DFT results

When beryllium monosulfide (BeS) (space group Pm3̄n) is calculated with r²SCAN, the magnetic moment is 0.00 μB per atom.
When TaO₂(ClO₂) (space group C2/m) is calculated with r²SCAN+rVV10, the magnetic moment is 0.00 μB per atom.
When Na₂MgPb (space group P6₃/mmc) is calculated with r²SCAN, the magnetic moment is 0.00 μB per atom.
When MgIr₇ (space group Fm3̄m) is calculated with r²SCAN, the magnetic moment is 0.00 μB per atom.
When Ni₃RhH₄ (space group Pm3̄m) is calculated with r²SCAN, the magnetic moment is 0.10 μB per atom.
When Zr₃B₄C (space group R3̄m) is calculated with r²SCAN, the magnetic moment is 0.00 μB per atom.
When Co₂BeAl (space group Fm3̄m) is calculated with GGA-PBEsol, the magnetic moment is 0.00 μB per atom.
When CaMg2Cd (space group Cmcm) is calculated with r²SCAN, the magnetic moment is 0.00 μB per atom.
When Tl₁₈VO₄(PO₄)₅ (space group P3) is calculated with r²SCAN+rVV10, the magnetic moment is 0.00 μB per atom.
When CaLaH₅ (space group R3m) is calculated with GGA-PBEsol, the magnetic moment is 0.00 μB per atom.
We ran r²SCAN+D4 on AuSbTe (space group P3m1) and found that its magnetic moment is 0.00 μB per atom.
When Na3Hg2 (space group P42/mnm) is calculated with r²SCAN, the magnetic moment is 0.00 μB per atom.
When PSCl (space group Cmce) is calculated with r²SCAN+D4, the magnetic moment is 0.00 μB per atom.
We ran r²SCAN+rVV10 on Rb₂TlBiO₃ (space group P2₁3) and found that its magnetic moment is 0.00 μB per atom.
We ran r²SCAN+rVV10 on TlHoS₂ (space group R3̄m) (remark: 4f moments left out) and found that its magnetic moment is 0.00 μB per atom.
We ran r²SCAN+D4 on NbNS (space group Pmmn) and found that its magnetic moment is 0.00 μB per atom.
When RbBi₂F₇ (space group Cmm2) is calculated with PBE0, the magnetic moment is 0.00 μB per atom.
We ran r²SCAN+rVV10 on Bi₂GeTeSe₃ (space group R3m) and found that its magnetic moment is 0.00 μB per atom.
When Ba₂CuSbF₂ (space group R3m) is calculated with r²SCAN+rVV10, the magnetic moment is 0.00 μB per atom.
When CaYPS (space group P4/mmm) is calculated with r²SCAN, the magnetic moment is 0.00 μB per atom.
We ran GGA-PBEsol on Li₂ScBi (space group Fm3̄m) and found that its magnetic moment is 0.00 μB per atom.
When zircon-type YAsO4 (space group I41/amd) is calculated with HSE, the magnetic moment is 0.00 μB per atom.
We ran r²SCAN+rVV10 on potassium bromate (KBrO₃) (space group R3m) and found that its magnetic moment is 0.00 μB per atom.
We ran r²SCAN on LaRhS₃ (space group Cmcm) and found that its magnetic moment is 0.00 μB per atom.